Crystal	Space group	System	Functional	Remark	Result
LaMnAl11	P-1	Zn substituting for Al (next to 10 Al), 1 in 22	DFT-LDA	doubtful: it includes the strain energy of another functional's geometry	substitution energy -0.1 eV
ordered Mo₀.₇₅W₀.₂₅SSe	Pm	-	rev-vdW-DF2	-	energy of formation -0.8 eV/atom
eulytite (Bi₄Si₃O₁₂)	-	substitutional antimony on the bismuth site, 1 in 8	rSCAN	doubtful: it includes the strain energy of another functional's geometry	substitution energy 0.1 eV
ordered Hf₀.₅Zr₀.₅Ag (110)	P4mm	9.7 Å film	r²SCAN+SOC	doubtful: it includes the strain energy of another functional's geometry	surface energy 1.7 J/m2